Calculated properties

Within r2SCAN + Kubo-Greenwood on PBEsol geometries, Mo randomly substituted for Al in cubic Al (Fm-3m) (12.0 per 100 lattice sites, atoms at rest, averaged over directions) is found to have a residual resistivity of 99.9 μΩ cm and a residual resistivity per defect concentration of 8.3 μΩ cm per % of sites.
The H–Li complex (H$_\text{i}$–Li$_\text{Al}$) in wurtzite AlN (P6$_3$mc) (charge -1, C3v symmetry, local vibrational mode: the highest of 2, mainly a stretch of N-H) was studied in PBEsol at r2SCAN's lattice, where its harmonic wavenumber equals 3445 cm-1.
The reaction O-H* + InMe3 → O-InMe2* + CH4 (first ligand exchange) on Si(111), with one OH on each top Si atom (1.15 nm² cell) was studied in HSE06-D3(BJ)//r2SCAN+rVV10 (remark: r2SCAN+rVV10 missed its lab check on barriers), where its activation barrier (from the adsorbed state) equals 0.67 eV, its transition-state energy (relative to the separated reactants) equals -0.18 eV, its reverse barrier (from the adsorbed products) equals 1.55 eV and its overall barrier (largest rise from any state to a later one, desorption included) equals 0.67 eV.
Within PBEsol on r2SCAN geometries, Ag vacancy (V$_\text{Ag}$) diffusion in cubic Ag (Fm-3m) (self-diffusion) is found to have an activation energy of diffusion with equilibrium vacancies of 1.70 eV.